{"compound": "Sc2NiPtSb2", "space_group": "P-4m2", "method": "r²SCAN50", "remark": "doubtful: it includes the strain energy of another functional's geometry", "energy relative to the composition-weighted average of ScPtSb and ScNiSb in their F-43m forms [meV atom⁻¹]": 19.61}